NiPtAg2O4 [P2/m, No. 10], ε_[010] = -3%, uniaxial; PET-OMat-S (machine-learned potential); lowest zone-center optical phonon frequency (negative if imaginary) 27.70 cm-1
Ti5Al2 [C2/m, No. 12], under 12 GPa; EAM (force field) (remark: doubtful: it relaxed to a cell whose proportions differ from the given one's by over 8%); lowest zone-center optical phonon frequency (negative if imaginary) 157.9 cm-1
Ge2Ga2Se5 [R3m]; r2SCAN+rVV10; lowest zone-center optical phonon frequency (negative if imaginary) -44.75 cm-1
AsTe2 [C2/m, No. 12]; DFT (LDA); lowest zone-center optical phonon frequency (negative if imaginary) 47.94 cm-1
HgZn4SSe4 [R3m, No. 160]; MACE-MPA-0 (machine-learned potential); lowest zone-center optical phonon frequency (negative if imaginary) 23.01 cm-1
HgBe3S3Se [R3m], -1% uniaxial strain along [11-20]; DFT-PBEsol; lowest zone-center optical phonon frequency (negative if imaginary) 35.72 cm-1
Na2TlPO4 [Imm2, No. 44]; DFT-PBEsol; lowest zone-center optical phonon frequency (negative if imaginary) -109.6 cm-1; mean electronic dielectric constant ε_∞ 3.356; static refractive index n(0) averaged over directions 1.832
Mg4CuTl [I422]; DFT-r2SCAN; lowest zone-center optical phonon frequency (negative if imaginary) 76.30 cm-1
B5Bi2As2Sb [R3m, No. 160], -1% (0001) biaxial strain; DFT-PBEsol; lowest zone-center optical phonon frequency (negative if imaginary) 49.68 cm-1
YSc4InN6 [Pmmm, No. 47]; DFT-PBEsol; lowest zone-center optical phonon frequency (negative if imaginary) 80.91 cm-1; mean κ_lat (T = 300 K) 9.402 W m⁻¹ K⁻¹; mean phonon thermal conductivity κ_ph at 300 K, excluding phonon-isotope scattering 9.406 W m⁻¹ K⁻¹
ZnAl2Se4 (zinc aluminum selenide) [I-42m, No. 121], +2% (110) biaxial strain; DFT-r2SCAN; lowest zone-center optical phonon frequency (negative if imaginary) 91.74 cm-1
Sr2TiGeO6 [Fm-3m, No. 225]; rigid-ion Morse (force field); lowest zone-center optical phonon frequency (negative if imaginary) 149.2 cm-1
Fr6Se2IBr [P-6m2, No. 187], +2% (0001) biaxial strain; DFT-r2SCAN; lowest zone-center optical phonon frequency (negative if imaginary) -30.49 cm-1; mean electronic dielectric constant ε_∞ 3.113; static refractive index n(0) averaged over directions 1.764
Mo3Cu [P2/m, No. 10], same cell size and shape as Mo3Ag; PET-OMat-S (machine-learned potential); lowest zone-center optical phonon frequency (negative if imaginary) 67.83 cm-1
BaInO6I [P312, No. 149]; B3LYP; lowest zone-center optical phonon frequency (negative if imaginary) 90.97 cm-1
BiInO3 (bismuth indate) [Pna21, No. 33], +1.5% biaxial strain parallel to (010), zero out-of-plane strain; DFT-PBEsol; lowest zone-center optical phonon frequency (negative if imaginary) 60.34 cm-1